Calculated properties

Within rev-vdW-DF2//r²SCAN+rVV10, Si(OEt)4 adsorbed on amorphous SiO2 with 4.1 Si-CH3 per nm² (intact molecule, surface coverage 0.69 nm^-2) (remark: not checked against measurements; one small patch, and a learned potential made the glass) is found to have an E$_{ads}$ (negative for stable adsorption) of -0.71 eV.
Within HSE06-D3//r²SCAN+rVV10, dicobalt hexacarbonyl tert-butylacetylene adsorbed on bare bixbyite In2O3(111) (intact molecule, surface coverage 0.56 nm^-2) (remark: not checked against measurements; at best metastable, as a reacted form is lower in r2SCAN+rVV10; a bond of the surface opens) is found to have an E$_{ads}$ (negative for stable adsorption) of -1.92 eV.
Within r²SCAN+rVV10//rev-vdW-DF2, Ta((CH3)3CN)(N(CH3)2)3 adsorbed on Al-terminated Al3Ta(110) precovered with 15.1 H per nm² (1.86 nm² cell) (remark: the same calculation in rev-vdW-DF2 missed its lab check on clean surfaces) is found to have an adsorption energy (negative values indicate binding) of -1.22 eV.
W(NtBu)2(NMe2)2 adsorbed on chlorinated monoclinic HfO2(-111), with 2.3 terminal Cl and 6.9 bridging Cl per nm² (coverage 0.57 per nm², intact) was studied in rev-vdW-DF2//r²SCAN+rVV10 (remark: not checked against measurements), where its E$_{ads}$ (negative for stable adsorption) equals -0.74 eV.
atomic I adsorbed on bare Cu(111) (coverage 1.14 per nm²) was studied in rev-vdW-DF2 (remark: the same calculation in r2SCAN+rVV10 missed its lab check), where its E$_{ads}$ (negative for stable adsorption) equals -2.85 eV and its adsorption energy using one-half the total energy of free I2 as the zero equals -1.73 eV.
Within rev-vdW-DF2, Mo(C$_{6}$H$_{6}$)$_{2}$ on clean TiN(100) (intact molecule, surface coverage 0.86 nm^-2) (remark: the same calculation in r2SCAN+rVV10 missed its lab check) is found to have an E$_{ads}$ (negative for stable adsorption) of -0.72 eV.
Al(CH3)3 adsorbed on the bare AlN(10$\bar{1}$0) surface (intact molecule, surface coverage 1.08 nm^-2) was studied in RPA+rSE@PBEsol//r²SCAN+rVV10 (remark: not checked against measurements; counts from the monomer, though the vapour can be largely dimers; at best metastable, as a reacted form is lower in r2SCAN+rVV10), where its E$_{ads}$ (negative for stable adsorption) equals -2.78 eV.
Zn(C2H5)(acac) adsorbed on Ir(111) (acac: acetylacetonate) was studied in r²SCAN+rVV10//rev-vdW-DF2 (remark: the same calculation in rev-vdW-DF2 missed its lab check), where its adsorption energy (negative values indicate binding) equals -3.30 eV and its ΔE$_{form}$ (ref. Zn(s), CH$_{4}$(g), H$_{2}$O(g), H$_{2}$(g)) equals 4.58 eV.
Within vdW-DF2, CH$_{4}$ on unpassivated CoSi$_{2}$(111), Si-Co-Si trilayer-terminated (intact molecule, surface coverage 0.91 nm^-2) (remark: not checked against measurements) is found to have an E$_{ads}$ (negative for stable adsorption) of -0.13 eV.
Within r²SCAN+rVV10, SF$_{4}$ on Si(111) terminated by one H atom per surface Si atom (intact molecule, surface coverage 0.87 nm^-2) (remark: not checked against measurements) is found to have an E$_{ads}$ (negative for stable adsorption) of -0.20 eV.
Ru(EtCp)2 adsorbed on bare cubic TaN(100), distorted (intact molecule, surface coverage 0.65 nm^-2) was studied in vdW-DF2 (remark: the same calculation in r2SCAN+rVV10 missed its lab check; the thin slab distorts; the surface is metastable, as it has a lower form), where its E$_{ads}$ (negative for stable adsorption) equals -0.74 eV.
Si$_{2}$H$_{6}$ on Ni/Si-terminated NiSi(111) with 2.6 preadsorbed Si atoms per nm² (in-plane cell area 1.16 nm²) was studied in optB88-vdW//rev-vdW-DF2 (remark: the same calculation in rev-vdW-DF2 missed its lab check on clean surfaces), where its adsorption energy (negative values indicate binding) equals -0.47 eV.
Within r²SCAN+rVV10, O(ads) on H-precovered Co(0001) (fcc-site H, θ_H = 1 ML) (adsorbate surface density 1.19 × 10¹⁸ m⁻²) (remark: not checked against measurements; at best metastable, as a reacted form is lower in r2SCAN+rVV10; a bond of the surface opens) is found to have an E$_{ads}$ (negative for stable adsorption) of -4.01 eV and an adsorption energy using one-half the total energy of free O$_{2}$ as the zero of -1.18 eV.
Within HSE06-D3//r²SCAN+rVV10, Si(nPr)Cl3 adsorbed on 4H-SiC(0001), with one OH on each top Si atom (intact molecule, surface coverage 1.02 nm^-2) (remark: not checked against measurements; an idealized termination) is found to have an E$_{ads}$ (negative for stable adsorption) of -0.59 eV.
atomic fluorine adsorbed on the Ge(100)-(2×1) surface with one OH and one H per dimer, all OH groups on the same side of the dimer row (adsorbate surface density 0.78 × 10¹⁸ m⁻²) was studied in rev-vdW-DF2//r²SCAN+rVV10 (remark: not checked against measurements; a bond of the surface opens), where its E$_{ads}$ (negative for stable adsorption) equals -3.59 eV and its adsorption energy using one-half the total energy of free F$_{2}$ as the zero equals -2.41 eV.
Within optB88-vdW//rev-vdW-DF2, C$_{2}$H$_{4}$/NiSi$_{2}$(111) (Si-terminated) (remark: the same calculation in rev-vdW-DF2 missed its lab check) is found to have an adsorption energy (negative values indicate binding) of -1.15 eV and a formation energy (reference species: CH$_{4}$(g), H$_{2}$(g)) of 1.17 eV.
Within rev-vdW-DF2//r²SCAN+rVV10, Ti(OiPr)4 adsorbed on bare InP(110) (coverage 0.51 per nm², intact) (remark: the same calculation in r2SCAN+rVV10 missed its lab check) is found to have an E$_{ads}$ (negative for stable adsorption) of -1.57 eV.
Within RPA@PBEsol//r²SCAN+rVV10, SiMe3Cl adsorbed on amorphous Si3N4 with 4.3 NH2 and 4.3 NH per nm² (coverage 0.86 per nm², intact) (remark: not checked against measurements; one small patch, and a learned potential made the glass; the surface is metastable, as it has a lower form) is found to have an E$_{ads}$ (negative for stable adsorption) of -0.39 eV.
WOCl adspecies on the Si termination of tetragonal WSi$_{2}$(112) was studied in RPBE//rev-vdW-DF2 (remark: the same calculation in rev-vdW-DF2 missed its lab check), where its adsorption energy (negative values indicate binding) equals -4.98 eV and its ΔE$_{form}$ (ref. W(s), HCl(g), H$_{2}$O(g), H$_{2}$(g)) equals -1.58 eV.
Within r²SCAN+rVV10//rev-vdW-DF2, CH$_{3}$OH on the Si-terminated C49-TiSi$_{2}$(021) surface (a < c < b) (remark: the same calculation in rev-vdW-DF2 missed its lab check) is found to have an adsorption energy (negative values indicate binding) of -0.57 eV and a ΔE$_{form}$ with CH$_{4}$, H$_{2}$O and H$_{2}$ gases as the energy reference of 0.71 eV.
atomic H adsorbed on Ru(0001), with a quarter layer of O in hcp hollows (2×2) (adsorbate surface density 0.99 × 10¹⁸ m⁻²) was studied in r²SCAN+rVV10 (remark: not checked against measurements), where its E$_{ads}$ (negative for stable adsorption) equals -2.76 eV and its adsorption energy using one-half the total energy of free H$_{2}$ as the zero equals -0.43 eV.
Within HSE06-D3//r²SCAN+rVV10, HfCl$_{4}$ adsorbed on hydroxylated α-Al$_{2}$O$_{3}$(1$\bar{1}$02), with 4.1 terminal OH and 4.1 bridging OH per nm² (intact molecule, surface coverage 0.82 nm^-2) (remark: not checked against measurements; a bond of the surface opens) is found to have an E$_{ads}$ (negative for stable adsorption) of -3.73 eV.
Within rev-vdW-DF2, CO on Si-terminated tetragonal MoSi$_{2}$(112) with 7.3 preadsorbed O atoms per nm² (in-plane cell area 1.24 nm²) (remark: this method missed its lab check on clean surfaces; the surface itself rearranges; the layer rearranges into a lower form than its reference; the layer has a lower arrangement that the search missed; may include a further rebuilding of the surface) is found to have an adsorption energy (negative values indicate binding) of -1.10 eV and a ΔE$_{ads}$ relative to the clean surface (positive = weaker adsorption) of -0.34 eV.
adsorbed H$_{2}$ on Rh(111) (cyclopentadienyl precoverage 2.5 nm⁻²) (in-plane cell area 1.57 nm²) was studied in r²SCAN+rVV10//rev-vdW-DF2 (remark: the same calculation in rev-vdW-DF2 missed its lab check on clean surfaces; an adsorbed state may be short-lived; the slab's lower magnetic state isn't used), where its adsorption energy (negative values indicate binding) equals -0.41 eV.